First-principles data

With HSE06, we obtain for AsKO5Zr (C2/c) a computed smallest direct gap of 4.999 eV.

With PBEsol, we obtain for CaO6V2 (C2/m) a shear modulus (Hill average) of 25.51 GPa, a Young's modulus (Hill average) of 56.76 GPa, a Poisson's ratio (Hill average) of 0.112, a longitudinal speed of sound in a polycrystal of 4.407 km/s and a transverse speed of sound in a polycrystal of 2.913 km/s.

Calculations on Au4GePd4 (I4/mmm) with HSE06 yield a lowest optical phonon at the zone centre (negative if imaginary) of 64.63 cm⁻¹.

Calculations on GaSSbSe3 (P1) with PBEsol yield a bulk modulus of 16 GPa.

With HSE06, we obtain for Ni3Au3Ag2 (Fmm2) (remark: doubtful: the cell isn't fully relaxed) a computed band gap of 0.00 eV.

Calculations on Co4Ge4Zr3 (Immm) ((001) plane strained biaxially by -2.4%) with PBEsol yield a volume of 14.0 Å³/atom.

With r2SCAN, we obtain for As3GaIn4Sb2 (R3m) a volume of 29.9 Å³/atom.

With M08-HX, we obtain for BrCs2F5KMo (I4mm) ((001) plane strained biaxially by +3%) a largest spin moment on one atom of 2.609 μB.

Calculations on NbF4 (I4/mmm) (-2% uniaxial strain along [100]) with r2SCAN+rVV10+SOC yield a computed band gap of 0.00 eV.

With PBEsol, we obtain for LaYAl2In2 (P-3m1) a computed band gap of 0.00 eV.

With r2SCAN, we obtain for La6N2SSe3 (C2) a density of 6.377 g/cm³, a mean distance to the nearest neighbour of 2.770 Å, a lattice constant a of 7.090 Å, a lattice constant b of 12.67 Å, a lattice constant c of 7.083 Å and a β of the conventional cell of 112.3 °.

With PBEsol, we obtain for AgAu3Ta4Zr4 (I4mm) a formation energy of -0.28 eV/atom.